Computed values

| Compound | Space group | System | Functional | Remark | Result |
|---|---|---|---|---|---|
| α-aluminum(III) oxide | No. 167 | point defect Pt_i, charge -1, spin 1/2, about C1 symmetry, nucleus: Al with 4 O at 1.77 to 2.00 Å, 2.29 Å from the atom with the most spin | PBEsol on HSE06 geometries | this charge is never the stable one | e²qQ/h of ²⁷Al -11.4 MHz; Voronoi atomic spin population ρ 0.040 electrons |
| amorphous In-Ga oxide (In:Ga = 3:1) | - | In atom (bonded to 5 O; to 7 O without the defect; 2.69 Å from the defect) at an O vacancy (charge +2; the missing O was bonded to 4 In; nearest metals In at 2.2 Å, In at 2.4 Å, In at 2.7 Å, In at 2.7 Å and In at 3.3 Å) | r²SCAN | not checked against measurements; a learned potential made the glass; includes a lasting rearrangement of the glass; without the cell's charged background, about 0.2 eV higher per unit of positive charge; with the core hole its sign may differ | ΔEB(In 1s, initial state) with respect to the pristine-film In average 0.23 eV; initial-state contribution to the In 1s binding energy shift, referenced to the same atom with no defect present 0.05 eV |
| the reaction SiHI* → SiI* + H* on Mo/Si-terminated tetragonal MoSi2(110) | - | - | harmonic transition-state theory on rev-vdW-DF2 | this method missed its lab check on barriers; only an estimate, as no saddle converged; further bonds break past the saddle | log10 of the forward rate coefficient in s⁻¹ at 200 °C 13.0; log10 of the forward rate coefficient in s⁻¹ at 300 °C 13.0; log10 of the forward rate coefficient in s⁻¹ at 400 °C 12.9; log10 of the reverse rate constant in s⁻¹ at 300 °C, per site at unit coverages 11.3 |
| TiAl (titanium monoaluminide) | No. 123 | Cl diffusing interstitially, highest saddle on the three-dimensional diffusion path, nearest neighbours of Cl: 3 Al, 3 Ti, host Al and Ti displaced from lattice positions | r²SCAN | run without spin, though r2SCAN would give the crystal moments | d_min(Cl-Al) 2.11 Å; d_min(Cl-Ti) 2.14 Å; distance from Cl to the nearest ideal Al lattice site (vacant) 1.42 Å; separation between the chlorine atom and the closest vacant titanium lattice site 1.4 Å; Cl jump distance 1.77 Å |
| amorphous In-Ga-Zn-O (In:Ga:Zn = 3:1:1) | - | O atom (bonded to 3 In and 1 Zn at 2.00 to 2.28 Å), non-defective cell, melt-quench realization 5 | r2SCAN with semicore states | such values missed their lab check; a learned potential made the glass | electric quadrupole coupling constant C_Q of the O-17 nucleus -1.42 MHz |
| amorphous In-Ga-Zn oxide (In:Ga:Zn = 3:2:1) | - | In atom (bonded to 6 O; 3.35 Å from the defect) at interstitial H (charge +1; as a hydroxyl; nearest metals Zn at 2.4 Å, Ga at 2.5 Å, Zn at 2.5 Å, In at 2.9 Å and In at 3.1 Å) | HSE06 on r2SCAN geometries | such values missed their lab check, which had only other elements; a learned potential made the glass | ¹¹⁵In nuclear quadrupole coupling constant (C_Q) 124 MHz |
| amorphous In-Ga oxide (In:Ga = 1:5) | - | O atom (bonded to 3 Ga; 2.53 Å from the defect) at an O vacancy holding one H (charge -1; as H on metal; the missing O was bonded to 1 In and 2 Ga; nearest metals Ga at 1.3 Å, Ga at 2.0 Å, In at 2.2 Å, Ga at 3.5 Å and Ga at 3.6 Å) | HSE06 on r2SCAN geometries | such values missed their lab check; a learned potential made the glass; metals trap two of the electrons, and in HSE06 such forms are almost never as stable as charge +1 | electric quadrupole coupling constant C_Q of the O-17 nucleus 4.63 MHz |
| interstitial H in amorphous Sn-Zn oxide (Sn:Zn = 2:1) | - | mean over sites, Fermi level at the conduction band minimum, against ½H2 | r²SCAN | a learned potential made the glass; not checked against measurements; some of its traps are shallow in r2SCAN, and may ionise in a larger cell | formation energy at charge -1 0.63 eV |
| one additional Ag atom in an amorphous borosilicate network with four B atoms per 15 Si atoms | - | mean over the most stable site of each cell | HSE06 on r2SCAN geometries | not checked against measurements; the glass is a bond-switching model | (+1/0) defect level above the top of the valence band 4.71 eV; (0/−1) defect level above the top of the valence band 6.22 eV |
| dried amorphous SiO2 surface with strained, exposed Si and a free OH density of 1.4 nm⁻² | - | N atom (in C9H17N2Zr; bonded to 2 C and Zr; N-C 1.44 to 1.45 Å, N-Zr 2.05 Å) of reacted ZrCp(NMe2)3 (split into C9H17N2Zr (on O) and C2H6N (on Si)), surface concentration Γ = 0.69 nm⁻² | r2SCAN ΔSCF on r2SCAN+rVV10 geometries | not checked against measurements; one small patch, and a learned potential made the glass; the surface is metastable, as it has a lower form; other products may be lower | nitrogen 1s core-level binding-energy shift relative to gas-phase CpZr(NMe2)3 N bonded to 2 C and Zr, averaged over 3 atoms 0.11 eV; initial-state part of the N 1s shift (relative to N bonded to 2 C and Zr in gaseous ZrCp(NMe2)3, a mean over 3 such atoms) 0.65 eV; final-state (screening) part of the N 1s shift (relative to N bonded to 2 C and Zr in gaseous ZrCp(NMe2)3, a mean over 3 such atoms) -0.54 eV |
| gaseous OsI3 | - | name: osmium triiodide | binary-encounter-Bethe (BEB) theory on G0W0 levels//ωB97X-D3(BJ) | not checked against measurements | electron-impact TICS at 70 eV 22.7 Å²; electron-impact TICS at 100 eV 20.9 Å²; electron-impact TICS at 200 eV 15.4 Å²; electron-impact TICS at 500 eV 8.57 Å²; electron-impact TICS at 1000 eV 5.08 Å² |
| interstitial Ru in amorphous La2Hf2O7 | - | q = 0 e, averaged over the simulation cells | PBEsol on r2SCAN geometries | not checked against measurements; a learned potential made the glass | activation barrier for moving 10 Å from the ground-state site 2.64 eV |
| an extra Bi atom in amorphous La2O3 | - | Fermi level at mid-gap | PBEsol on r2SCAN geometries | not checked against measurements; a learned potential made the glass; this method may prefer other sites | ground-state charge state 1 e |
| cubic scandium sesquioxide | - | Zr_Sc-H_i, minimum-energy configuration at every charge state | HSE | not checked against measurements | P_min (q = 0), lowest principal value of the elastic dipole tensor Pij (P > 0 for expansion) 3.2 eV; middle principal value of the elastic dipole tensor Pij at q = 0 (positive = expands the crystal) 4.1 eV; maximum eigenvalue of the elastic dipole tensor Pij for q = 0 (positive = expansive) 6.1 eV |
| clean Si(001)-2×1, with its top layer of As | - | neutral Ga atom on Si's site, 2.36 nm² cell | RPBE//r2SCAN+rVV10 | r2SCAN+rVV10 missed its lab check; includes a rearrangement of the surface | segregation energy from layer 9 to layer 3 (beneath a dimer row), negative if favorable 0.17 eV |
| Si–O bond scission by H2F3⁻(aq) in the As-doped oxide cluster model Si(OH)3-OAs(OH)2 | - | associative pathway, 3 additional explicit waters, etchant concentration 1 mol/L | r2SCAN-D4/SMD//B3LYP-D4 | this method missed its lab check; the change with temperature is unreliable | log10 of the per-bond transition state theory rate in s⁻¹ at 80 °C in 1 M etchant 5.1 |